Simulation summary

Q: What does TM give for Mo2VSi2 [P4/mbm] (+2.4% biaxial strain in the (001) plane)?
A: The density of states within about 0.2 eV of the Fermi energy is 0.844 states/eV per atom.

Q: What does HSE06+D3 give for C6N6O3 [P2_1, monoclinic] (P = 2 GPa)?
A: The calculated minimum direct band gap is 3.995 eV.